Calculated properties

We ran r2SCAN+rVV10 on hexafluoroacetylacetone (enol) adsorbed on bare RuAl(110) (associative (non-dissociative) adsorption at 1.00 nm⁻²) and found that its net Bader charge on the adsorbate is -1.40 e and its work function change on adsorption is 0.03 eV.
When benzene adsorbed on bare α-Al2O3(0001) (coverage 0.73 per nm², intact) is calculated with r2SCAN+rVV10, the net Bader charge on the adsorbate is 0.03 e and the vacuum level shift on adsorption is -0.42 eV.
We ran rev-vdW-DF2 on CC(O)C(O)O adsorbed on Cu(111) and found that its net Bader charge on the adsorbate is -1.32 e, its work function change on adsorption (one adsorbate per 0.9 nm²) is 1.11 eV and its highest harmonic wavenumber of the adsorbate is 1647 cm-1.
When SiMe3(NMe2) adsorbed on Ru(0001), with a full layer of H in fcc hollows (associative (non-dissociative) adsorption at 0.99 nm⁻²) is calculated with r2SCAN+rVV10, the net Bader charge on the adsorbate is 0.04 e and the work function change on adsorption is -0.53 eV.
When SiI4 adsorbed on bare TiN(100) (coverage 0.86 per nm², intact) is calculated with r2SCAN+rVV10 (remark: partly dissociated, with a bond stretched by over 18%; at best metastable, as a reacted form is lower in r2SCAN+rVV10), the net Bader charge on the adsorbate is -1.63 e and the work function change on adsorption is 2.10 eV.
When the CH₃C(O)CHC(CH₂)O adsorbate on the Ni/Si-terminated NiSi(111) facet is calculated with rev-vdW-DF2, the net Bader charge on the adsorbate is -2.69 e, the work function change on adsorption (one adsorbate per 1.16 nm²) is -0.53 eV and the highest harmonic wavenumber of the adsorbate is 3045 cm-1.
We ran rev-vdW-DF2 on Co(CO)3 adsorbed on Si-terminated CoSi2(111) precovered with 2.7 Co per nm² (1.12 nm² cell) and found that its net Bader charge on the adsorbate is -0.79 e, its work function change on adsorption is 1.00 eV and its highest harmonic wavenumber of the adsorbate is 1883 cm-1.
We ran r2SCAN+rVV10 on Cr(CO)6 adsorbed on Si(111), with one H on each top Si atom (coverage 0.87 per nm², intact) and found that its net Bader charge on the adsorbate is -0.03 e and its vacuum level shift on adsorption is -0.03 eV.